First-principles data

compound, symmetry, method, G [GPa], Young's modulus E [GPa], Poisson ratio (ν), density [g/cm^3], bulk modulus [GPa], universal anisotropy index A^U, measured
La, R-3m, r2SCAN meta-GGA, 14.1, 35.4, 0.25, 6.15, 23.9, 0.37, "La (A3 (hexagonal), P63/mmc): Poisson's ratio 0.288; La (P63/mmc): bulk modulus 24.8 GPa; La (dhcp, P63/mmc): Young's modulus 38 GPa; La (α, hexagonal, P63/mmc): shear modulus 15 GPa, density 6.19 g/cm³ (293 K)"
MnInF3, P-1, r²SCAN+U+rVV10, 11.3, 30.9, 0.36, 4.69, 30.4, 2.3, -